{"formula": "InGaZnO4 in a low-density amorphous state at 5.24 g/cm³", "case": "Zn atom (with a share of the trapped electrons; neighbours O at 1.89 and 1.95 Å; nearest metal Zn at 2.56 Å; 1.77 Å from the defect) at an O vacancy with one H 3.7 Å away (charge -1; as H on metal; the missing O was bonded to 1 In and 2 Zn; the metals nearest to the vacant site are In at 1.7 Å, Zn at 1.8 Å, Zn at 1.9 Å, Zn at 2.5 Å and Zn at 3.2 Å)", "xc": "r²SCAN ΔSCF", "remark": "not checked against measurements; a learned potential made the glass; metals trap two of the electrons, and in HSE06 such forms are almost never as stable as charge +1; without the cell's charged background, about 0.2 eV higher per unit of positive charge", "core-level Zn 2p binding-energy shift (relative to its element's mean in the defect-free film) [eV]": 0.15}